First-principles data

When the point defect Ni_Si⁰ in B20 NiSi (32-atom cell, Ni-rich growth conditions) is calculated with DFT-PBEsol, the defect formation enthalpy ΔHf is -2.32 eV. When CuAgCo(110) surface (space group I4mm) (film thickness 5.5 Å) is calculated with PW91, the DOS near EF (about ±0.2 eV) is 0.928 states/eV per atom, the spin polarization near EF is -65.86 % and the highest spin moment of any atom is 1.797 Bohr magnetons. When Zn₃CdS₂O₂ (space group Amm2) is calculated with SevenNet-l3i5 (machine-learned potential), the volume per atom is 17.9 Å³ per atom. We ran DFT-PBEsol on the point defect O_C in Nb₂CSn MAX phase (space group P6₃/mmc) (1-in-8 replacement) (remark: doubtful) and found that its substitution energy E_sub is -1.28 eV. We ran revPBE on a (100) surface slab of ordered Ba₀.₈Sr₀.₂ (~11 Å thick ({210} of the parent cubic lattice), outermost Ba replaced by Ca) and found that its electron work function is 1.07 eV. When Zn₂CdO₃ (space group P3m1) is calculated with DFT-PBE, the volume per atom is 13.8 Å³ per atom. We ran DFT-PBE on Ga₂B₂SbP₃ (space group Fmm2) and found that its volume per atom is 17.6 Å³ per atom. When the point defect W_Mo in MoTiN₂ (space group P6₃/mmc) (1-in-8 replacement) is calculated with DFT (LDA) (remark: doubtful: it includes the strain energy of another functional's geometry), the substitution energy E_sub is 0.24 eV. We ran DFT (LDA) on an atomically thin sheet of rhombohedral BiI₃ (1 layer thick) and found that its harmonic average of the effective mass of holes over crystal directions is 1.291 m_0. We ran DFT-PBE on NiPt (space group P-6m2) and found that its volume per atom is 13.6 Å³ per atom. When CdCs₂F₄(001) surface (space group I4/mmm) (film thickness 22.3 Å) is calculated with r2SCAN+rVV10, the electron affinity (EA) is 1.24 eV. We ran DFT-PBE on Cd2Sn2As3P (space group C2) and found that its formation enthalpy is -0.13 eV atom⁻¹. When the (001) surface of diamond cubic Si (space group Fd-3m) (21.8 Å film, hydrogen-capped) is calculated with DFT-r2SCAN, the electron affinity (EA) is 3.94 eV. We ran rev-vdW-DF2 on SnGeSe2 (space group P21/m) and found that its harmonic average of the effective mass of holes over crystal directions is 0.234 m_0. We ran rigid-ion Morse (force field) on TiZrSrBaO₆ (space group I4̄) (remark: doubtful) and found that its Voigt–Reuss–Hill shear modulus is 90.62 GPa, its VRH Young's modulus is 231.1 GPa, its highest zone-center phonon frequency of the computed cell is 889.7 1/cm, its Hill-averaged Poisson ratio is 0.275, its polycrystalline longitudinal elastic wave velocity vl is 7.164 km s⁻¹ and its transverse sound velocity vt of the polycrystalline aggregate is 3.993 km s⁻¹. We ran DFT-PBEsol on MgS(101̄0) surface (space group P6₃mc) (film thickness 6.9 Å) and found that its surface formation energy is 0.63 J/m2. We ran HSE06@PBE on the point defect P_As⁰ in AlGa₄P₃As₂ (space group Cm) (30-atom simulation cell) and found that its calculated widest band gap in the vicinity of the Fermi level is 1.933 eV and its calculated HOMO-LUMO gap is 1.933 eV. We ran RPBE on the (11-20) surface of YAlO3 (space group R-3c) (8.0 Å film) and found that its electron affinity (EA) is 2.16 eV. When Ru substituting for In (site 4 of 6) in In3P2As (space group Cm) (8.33% Ru) is calculated with DFT-PBE, the calculated HOMO-LUMO gap is 0.000 eV. We ran DFT-PBEsol on the point defect Vac_Si⁰ in TaSiC₂ (space group P6₃mc) (pure-element reservoirs, 32-atom supercell) and found that its defect formation enthalpy ΔHf is 4.52 eV. When the point defect In_Cd (site 2 of 2) in ZnCdMg₂O₄ (space group Cm) (1-in-4 replacement) is calculated with AM05 (remark: doubtful: it includes the strain energy of another functional's geometry), the substitution energy E_sub is 0.04 eV. We ran optB88-vdW on an atomically thin sheet of TiPBr (space group Pmmn) (2 layers thick) and found that its electron work function is 5.73 eV. When ordered Si₀.₂₅Ge₀.₇₅ (space group Cmcm) is calculated with DFT-r2SCAN, the cell parameter a is 7.930 Å, the unit-cell edge length b is 11.21 Å, the lattice parameter c is 3.966 Å, the ρ_calc is 4.634 g/cc, the mean nearest-neighbour distance is 2.402 Å and the Si–neighbour distance averaged over the 4 closest atoms is 2.404 Å. We ran DFT-HSE06 on a sheet of GeSb2Se2Te2 (space group R3m) (2 layers) (remark: doubtful: the step to a band edge, which was taken from another method's bands, may not hold here) and found that its electron affinity (EA) is 4.68 eV. We ran rev-vdW-DF2 on an atomically thin sheet of Mo₃Se₅Te (space group Cm) (1 layer thick) and found that its cleaving energy is 0.35 J/m2. We ran DFT-PBE on Cd₃S₂Se(112̄0) surface (space group P3m1) (film thickness 8.5 Å) and found that its surface formation energy is 0.30 J/m2. When P substituting for N (next to 5 Ti and 1 Zr) in ZrTi3N4 (space group Cmmm) (1 in 16) is calculated with DFT (LDA) (remark: doubtful: it includes the strain energy of another functional's geometry), the substitution energy E_sub is 4.06 eV. We ran PET-OMat-S (machine-learned potential) on Al₈Pt₃CuTa₄ (space group Immm) and found that its volume per atom is 15.9 Å³ per atom. When the point defect Hᵢ⁰ in Pt₃NaB (space group P6/mmm) (pure-element reservoirs, 30-atom supercell) is calculated with PET-OMat-S (machine-learned potential), the defect formation enthalpy ΔHf is 0.03 eV. We ran PET-MAD-S 1.6 (machine-learned potential) on N substituting for C (next to 6 Ta) in HfTa4C5 (space group C2/m) (1 in 15) and found that its substitution energy E_sub is -0.88 eV. We ran DFT (LDA) on the point defect Cu_Co in PtCoSi₄ (space group P4/mmm) (1-in-4 replacement) and found that its DOS near EF (about ±0.4 eV) is 0.223 states/eV per atom. We ran DFT (LDA) on B₄Sb₃P (space group P4̄3m) and found that its volume per atom is 15.7 Å³ per atom.